Computed values

Ir<sub>2</sub>V (space group I4<sub>1</sub>/amd) by DFT (r2SCAN) => net spin moment 0.1 Bohr magnetons per atom
Li2S (space group Pnma), (010) surface, 5.6 Å film by HISS => VBM depth below vacuum 6.2 eV
Al<sub>4</sub>Pt<sub>2</sub>Co (space group R-3m), neutral Al<sub>Pt</sub>, 28-site supercell by DFT (r2SCAN) => density of states within about 0.4 eV of the Fermi energy 0.323 states/eV per atom
Au2Pd3Sn2 (space group C2/m), (001) surface, 19.6 Å film by hybrid DFT (HSE06) => E<sub>vac</sub> − E<sub>F</sub> 4.5 eV
TiBaP<sub>2</sub>S<sub>8</sub> (space group P-3) by GW (G₀W₀@r2SCAN) => calculated widest band gap in the vicinity of the Fermi level 1.889 eV, calculated occupied-unoccupied gap 1.889 eV
Pd<sub>2</sub>Mg<sub>5</sub>Sr (space group Immm) by r2SCAN-L => density of states within about 0.2 eV of the Fermi energy 0.516 states/eV per atom
purple plague (AuAl<sub>2</sub>), Fe<sub>Al</sub>, on 1 of 16 sublattice sites by hybrid DFT (HSE06) => density of states within about 0.4 eV of the Fermi energy 0.288 states/eV per atom, spin polarization near the Fermi level -5.22 %, total spin moment per cell 3.274 Bohr magnetons, largest local spin magnetic moment μ<sub>spin</sub> 3.610 Bohr magnetons
VNa<sub>2</sub>KSe<sub>4</sub> (1 0 0) (space group I-42m), 7.5 Å thick film by hybrid DFT (HSE06) => VBM depth below vacuum 6.1 eV
GaFe<sub>3</sub>Si<sub>2</sub> (space group P6/mmm) by DFT (PBEsol) => density of states within about 0.4 eV of the Fermi energy 0.618 states/eV per atom, spin polarization near the Fermi level -54.04 %, largest local spin magnetic moment μ<sub>spin</sub> 1.430 Bohr magnetons
1T-tin disulfide by rev-vdW-DF2 => m<sub>e</sub>* 0.39 mₑ
RhIr<sub>4</sub>Nb<sub>5</sub> (space group P4/mmm) by r2SCAN+SOC => density of states within about 0.4 eV of the Fermi energy 0.810 states/eV per atom
In<sub>4</sub>BaSb<sub>2</sub> (space group C2/m) by DFT-LDA => density of states within about 0.4 eV of the Fermi energy 0.336 states/eV per atom
MnMoTa<sub>2</sub> (space group P4/mmm), Zr<sub>Ta</sub>, on 1 of 16 sublattice sites by SevenNet-l3i5 (machine-learned potential) => energy of substitution 0.5 eV
ordered CdGeP<sub>0.5</sub>As<sub>1.5</sub> (space group C2) by DFT (PBEsol) => heat of formation -0.1 eV per atom
ordered GaAs<sub>0.5</sub>Sb<sub>0.5</sub> (space group P1), Sn<sub>Ga</sub> (site 4 of 4), on 1 of 16 sublattice sites by SOGGA (remark: doubtful: it includes the strain energy of another functional's geometry) => energy of substitution 0.9 eV
Pd6Se7Cl (space group Pm), far pair by DFT (r2SCAN) => density of states within about 0.4 eV of the Fermi energy 0.534 states/eV per atom, pair binding energy (negative = bound) -0.050 eV